Computed values

compound & symmetry & theory & result \\
\hline
Y$_3$HfNi$_8$ & #160 & r²SCAN & mean Bader effective charge Q$_B$ of Y 1.48 e; mean Bader effective charge Q$_B$ of Hf 1.39 e; mean Bader effective charge Q$_B$ of Ni -0.73 e \\
Mg3Si2 & P4/mbm & r²SCAN & CIELAB lightness L* 77; CIE a* 0.00; b* -1; chroma C* 1 \\
K$_2$MnIn$_2$O$_6$ & #12 & r2SCAN+U shifted to the HSE06 gap & n(589 nm, E ⊥ ab) 1.89; RI at 589 nm (along a) 2.07; b-axis refractive index at 589 nm 2.08 \\
Mg$_2$Ni$_3$Ga & #166 & r²SCAN & formation enthalpy -0.33 eV/atom \\
Ba2NiWO6 & Fm-3m & r2SCAN+U & mean local plus induced spin moment per Ni atom 2 Bohr magnetons \\
BaAu$_5$Si$_2$ & #71 & r²SCAN & formation enthalpy -0.37 eV/atom \\
cubic Yb$_4$As$_3$ & - & r²SCAN & mean Bader effective charge Q$_B$ of Yb 1.42 e; mean Bader effective charge Q$_B$ of As -1.90 e \\
RbScAu$_2$Sb$_2$ & #164 & r2SCAN+rVV10 & formation enthalpy -0.66 eV/atom \\